Crystal, Space group, Theory, Result
CaFe2F6, P-31m, r2SCAN, formation energy -2.95 eV/atom
BeP2O6, I-42d, HSE06, computed band gap 8.28 eV